Computed values

Q: What does the RPA on formation and cohesion (on r²SCAN's orbitals) give for LiMgPdSn-type MnFeCoGe (remark: from α-Mn and ferromagnetic hcp Co)?
A: The energy of formation from the elements within the RPA is -0.112 eV/atom.

Task: estimate the the RPA on formation and cohesion (on r²SCAN's orbitals) result for SrTi(BO3)2 in R-3 (remark: from hcp Ti).
Answer: energy of formation from the elements within the RPA -3.029 eV/atom

Q: What does the RPA on formation and cohesion (on r²SCAN's orbitals) give for Ca2LaPt2 in P21/m?
A: The energy of formation from the elements within the RPA is -0.842 eV/atom.

Task: estimate the the RPA on formation and cohesion (on r²SCAN's orbitals) result for Li2InO2F in Pmmn (remark: from fcc In).
Answer: energy of formation from the elements within the RPA -2.34 eV/atom

Q: What does the RPA on formation and cohesion (on r²SCAN's orbitals) give for LaCoNiAs2 in P4/nmm (remark: from ferromagnetic hcp Co and grey As)?
A: The energy of formation from the elements within the RPA is -0.833 eV/atom.

Task: estimate the the RPA on formation and cohesion (on r²SCAN's orbitals) result for Ca2Ir2Ge in Immm.
Answer: energy of formation from the elements within the RPA -0.53 eV/atom and E_coh (RPA) 4.83 eV/atom

Q: What does the RPA on formation and cohesion (on r²SCAN's orbitals) give for Ti3Ru in Immm (remark: from hcp Ti)?
A: The energy of formation from the elements within the RPA is -0.368 eV/atom.

Q: What does the RPA on formation and cohesion (on r²SCAN's orbitals) give for delta-Al(OH)3?
A: The energy of formation from the elements within the RPA is -1.90 eV/atom and the E_coh (RPA) is 4.41 eV/atom.
As measured, Al(OH)3 (P21/c) has a cohesive energy of 716.42 kcal/mol, or 4.4381 eV per atom (enthalpy of atomisation at 298.15 K). As measured, Al(OH)3 (gibbsite, P21/c) has a formation enthalpy of -1293 kJ/mol (298 K).

Q: What does the RPA on formation and cohesion (on r²SCAN's orbitals) give for Pt9In2Bi in P4/mmm (remark: from fcc In)?
A: The energy of formation from the elements within the RPA is -0.332 eV/atom.

Task: estimate the the RPA on formation and cohesion (on r²SCAN's orbitals) result for fct CoPt (remark: from ferromagnetic hcp Co).
Answer: energy of formation from the elements within the RPA -0.117 eV/atom

Task: estimate the the RPA on formation and cohesion (on r²SCAN's orbitals) result for LaPtSi in I41md.
Answer: energy of formation from the elements within the RPA -1.107 eV/atom

Q: What does the RPA on formation and cohesion (on r²SCAN's orbitals) give for LaAgO2 in R-3m?
A: The energy of formation from the elements within the RPA is -2.29 eV/atom.

Q: What does the RPA on formation and cohesion (on r²SCAN's orbitals) give for LaAgTa2O7 in I-4m2?
A: The energy of formation from the elements within the RPA is -2.82 eV/atom.

Task: estimate the the RPA on formation and cohesion (on r²SCAN's orbitals) result for inverse perovskite Sc3InN (remark: from fcc In).
Answer: energy of formation from the elements within the RPA -1.16 eV/atom

Task: estimate the the RPA on formation and cohesion (on r²SCAN's orbitals) result for ThRu in Cmcm.
Answer: energy of formation from the elements within the RPA -0.35 eV/atom
When it is measured, the formation enthalpy is -121.8 kJ/mol, or -0.6312 eV/atom (orthorhombic, 298 K).

Q: What does the RPA on formation and cohesion (on r²SCAN's orbitals) give for CaCoC2 in Amm2 (remark: from ferromagnetic hcp Co)?
A: The energy of formation from the elements within the RPA is -0.07 eV/atom.